DFT (r2SCAN) predicts that cubic MgTl2ZnF6 (#225) has an electron effective mass of 0.47 mₑ.
r2SCAN+SOC gives monoclinic Sc2SnS4 (#12) an electron effective mass of 0.43 mₑ.
DFT-PBEsol gives tetragonal MgAu2O4 (#88) an electron effective mass of 4.23 mₑ.
hybrid DFT (HSE06) gives ZnAlPSe (R3m) an electron effective mass of 0.35 mₑ.
DFT-PBEsol gives tetragonal MgLi2TiSe4 (#82) an electron effective mass of 1.83 mₑ.
DFT (r2SCAN) gives monoclinic MgZn5S2Te4 (#8) an electron effective mass of 0.15 mₑ.
DFT-PBEsol gives monoclinic YGaAl2N4 (#8) an electron effective mass of 0.24 mₑ.
DFT-PBEsol predicts that trigonal Pb2BO3Br (#150) has an electron effective mass of 0.93 mₑ.
PBEsol+D3 gives Ca3Se2Te (P-3m1) an electron effective mass of 0.35 mₑ.
DFT (r2SCAN) gives tetragonal AgCuIn2S4 (#121) an electron effective mass of 0.08 mₑ.
BEEF-vdW predicts that cubic BeMg3S4 (#215) has an electron effective mass of 0.29 mₑ.
WC gives rhombohedral CaCdSe2 (#166) an electron effective mass of 0.13 mₑ.
DFT (LDA) predicts that tetragonal Cu2AlBSe4 (#82) has an electron effective mass of 0.13 mₑ.
SCAN+rVV10 predicts that rhombohedral Cs3Li3Sb2 (#166) has an electron effective mass of 0.22 mₑ.
r2SCAN+rVV10 gives tetragonal Au2WS4 (#121) an electron effective mass of 0.47 mₑ.
rMGGAC predicts that cubic KLi3O2 (#224) has an electron effective mass of 0.57 mₑ.
hybrid DFT (HSE06) predicts that K3TaSeTe3 (R3m) has an electron effective mass of 0.97 mₑ.
WC gives rhombohedral KLaSeTe (#160) an electron effective mass of 0.63 mₑ.
TASK predicts that monoclinic Y2Ag2Te3Se (#8) has an electron effective mass of 0.53 mₑ.
TASK predicts that rhombohedral Ga2Al5As2Sb5 (#160) has an electron effective mass of 0.17 mₑ.
optB88-vdW gives K2Li4BiAs (Pmm2) an electron effective mass of 0.14 mₑ.
GFN1-xTB (tight binding) gives monoclinic Ag2HgCl2Br2 (#5) (remark: doubtful: it relaxed to a cell whose proportions differ from the given one's by over 8%) an electron effective mass of 0.66 mₑ.
hybrid DFT (HSE06) predicts that monoclinic In3Al2GaN6 (#12) (remark: doubtful) has an electron effective mass of 0.30 mₑ.
DFT-PBEsol gives BaSrHgP2 (Cmc21) an electron effective mass of 0.16 mₑ.